formula, space group, system, theory, remark, result
Nb₃TiC₂Sn₂, "P3m1, trigonal", "Sn-site As (next to 6 Nb and 6 Sn), 1 in 8", MS-B86bl, -, N(E) within ~0.4 eV of EF 0.483 states/eV per atom
MnIr₄, "I4/m, tetragonal", "(001) face, 5.7 Å film", HSEsol, not the ground state, N(E) within ~0.2 eV of EF 0.696 states/eV per atom; spin polarization near the Fermi level 10.09 %; highest spin magnetic moment among all atomic sites 4.431 Bohr magnetons